DFT results

Calculations on CoFe (P-6m2) with DFT (r2SCAN) yield a lattice parameter a of 2.472 angstrom and a c lattice constant of 4.319 angstrom.
With DFT-PBEsol, we obtain for CsGdTe4 (P4/nbm) a lattice parameter a of 6.770 angstrom, a c lattice constant of 9.444 angstrom, a crystallographic density Dx of 6.143 g cm⁻³, a mean nearest-neighbour distance of 3.050 angstrom and a separation of the closest pair of atoms of 2.812 angstrom.